DFT results

r²SCAN predicts that a Co_{Mn} center in AlMn2 in I4/mmm, tetragonal (1-in-18 replacement) has a DOS within ~0.4 eV of EF of 0.814 states/eV per atom.
r²SCAN predicts that a v_{W}^× center (site 2 of 2) in CrW4NbN6 in P-6m2, hexagonal (periodic cell with 48 atoms) (remark: not the ground state) has a DOS within ~0.4 eV of EF of 0.452 states/eV per atom, a spin polarization ratio near the Fermi energy of 15.92 %, a total spin magnetic moment of the cell of 7.473 Bohr magnetons and a largest atomic spin magnetic moment of 2.469 Bohr magnetons.
r²SCAN gives SrMo6PS7 in P1 (close pair) (remark: doubtful: the cells may differ in a second way, such as a distortion that only some of them made, so their differences needn't come from the stated change) a DOS within ~0.4 eV of EF of 0.378 states/eV per atom and a pair binding energy (negative = bound) of -0.950 eV.
SG4 gives a W_{Nb} center (next to 2 Au and 12 Nb) in Au2Nb3 in I4/mmm, tetragonal (dopant: W, 3.7%) a DOS within ~0.4 eV of EF of 0.644 states/eV per atom.
DFT-LDA predicts that vanadium substituting for Ru in ruthenium(IV) oxide in Pa-3, cubic (1-in-8 replacement) has a DOS within ~0.4 eV of EF of 0.649 states/eV per atom.
HSE gives P substituting for C in LaPt2B2C in I4/mmm (1 in 5) a DOS within ~0.4 eV of EF of 0.291 states/eV per atom.
LAK predicts that InRh3 in I4/mmm, tetragonal has a DOS within ~0.4 eV of EF of 1.030 states/eV per atom.
r²SCAN-L gives an Au_{Pt} center in CoPtO2 in R-3m, rhombohedral (1-in-7 replacement) (remark: doubtful: the average over energy may be far from the value at the Fermi level itself, and can even change the other way) a DOS within ~0.4 eV of EF of 0.242 states/eV per atom.
HSE gives Ni3Pt in R-3m, rhombohedral a DOS within ~0.4 eV of EF of 0.454 states/eV per atom, a spin polarization ratio near the Fermi energy of -63.40 % and a largest atomic spin magnetic moment of 1.236 Bohr magnetons.
N12 predicts that a Ca_{Sc} center (site 1 of 2) in Sc3YSb4 in Cmmm, orthorhombic (1-in-12 replacement) has a DOS within ~0.4 eV of EF of 0.245 states/eV per atom.
AM05 gives ytterbium nickel borocarbide in I4/mmm, tetragonal a DOS within ~0.4 eV of EF of 0.239 states/eV per atom.
GGA-PBEsol predicts that a Mg_{Ag} center in Ga5InAg in P4/mmm, tetragonal (1-in-8 replacement) has a DOS within ~0.4 eV of EF of 0.381 states/eV per atom.